Tl3Mn2UTe6 (space group C2/m) / r2SCAN+rVV10 / net magnetization 0.0 Bohr magnetons per atom
EuLuSi4N7 (space group P63mc) / r2SCAN shifted to the HSE06 gap / RI at 589 nm (polarization ⊥ c) 2.18 / refractive index n in the crystallographic c direction at λ = 589 nm 2.21
V4GeC2S (space group P-6m2) / DFT (r2SCAN) (remark: metallic, and in good metals electrons carry most of the heat) / Pugh's ratio B/G 1.76 / longitudinal speed of sound 7.63 km/s / shear wave velocity 4.34 km/s / Debye-averaged speed of sound 4.83 km/s / characteristic Debye temperature Θ 637 K / minimum lattice thermal conductivity 1.8 W m⁻¹ K⁻¹
Al4V2Ta (space group I4/mmm, #139) / DFT (r2SCAN) / unscreened Drude ħω_p 2.27 eV / minimum Drude plasma frequency over polarization directions 1.95 eV / first (lowest) plasmon energy 17.69 eV / solar energy absorption of an opaque layer 49 % / T_vis of a 10 nm film 19 % / hyperbolic spectral bandwidth Δ(ħω) 0.00 eV